Crystal, Symmetry, Theory, Remark, E_form [eV/atom]
Co1 Ni1 Si4, P4/mmm, DFT-PBE, doubtful: it includes the strain energy of another functional's geometry, -0.43
Co1 Hf2 Ni2 Pt1 Si4, Cm, PET-OMat-S (machine-learned potential), -, -0.75